Computed values

Formula; Symmetry; Functional; Result
Fe2Ni3Rh; Cmmm; DFT (r2SCAN); "elastic tensor component C44 119 GPa; elastic tensor component C55 126 GPa; elastic tensor component C66 136 GPa"
Na6O(AsO4)Br; F-43m; DFT (r2SCAN); "average Bader charge of Na 0.86 e; average Bader charge of As 2.77 e; average Bader charge of O -1.41 e; average Bader charge of Br -0.90 e"
Cu3Pt5; No. 1; DFT (r2SCAN); "400–700 nm absorption cross section per volume of a sphere in water in the small-particle limit 14 μm²/μm³; 700–1350 nm absorption cross section per volume of a sphere in water in the small-particle limit 2.6 μm²/μm³"
NiZn2Zr6; No. 189; DFT (r2SCAN); electronic density of states at the Fermi level N(EF) 0.92 per eV per atom
CeOCl; P4/nmm; r2SCAN+U; local magnetic moment on Ce 0.94 Bohr magnetons
NbO12Sr4Ti3; No. 229; r2SCAN+U; "average volume of strontium atoms by Bader partitioning 15.8 Å³; average volume of titanium atoms by Bader partitioning 6.8 Å³; average volume of niobium atoms by Bader partitioning 8.8 Å³; average volume of oxygen atoms by Bader partitioning 12.8 Å³"
CaCu2Mg4; No. 136; DFT (r2SCAN); "3d-projected local density of states at the Fermi level per eV per calcium atom 0.56; 3d-projected local density of states at the Fermi level per eV per copper atom 0.047"
CsNaMoO4·2H2O; No. 19; DFT (r2SCAN); "electron DOS effective mass 9.0 m₀; Nc at 300 K 6.7e+20 per cm³; energy of the next conduction band above the lowest one 0.00 eV; hole mass 21 m₀; density-of-states mass md* for holes 16 m₀; valence band effective density of states Nv at 300 K 1.5e+21 per cm³"
HfNb3; No. 71; DFT (r2SCAN); "L* 78; CIELAB a* 5; b* 3; chroma in the CIE L*a*b* colour space 6"
AgBr9Cs3Mn2; No. 164; hybrid DFT (HSE06); calculated bandgap Eg for a single spin orientation 4.55 eV
Td-MoTe2; -; r2SCAN+rVV10; electronic density of states at the Fermi level N(EF) 0.22 per eV per atom
Au2La5Pd; No. 55; DFT (r2SCAN); "5d-projected local density of states at the Fermi level per eV per lanthanum atom 1.22; 4f-projected local density of states at the Fermi level per eV per lanthanum atom 0.14; 4d-projected local density of states at the Fermi level per eV per palladium atom 0.11; 5d-projected local density of states at the Fermi level per eV per gold atom 0.067"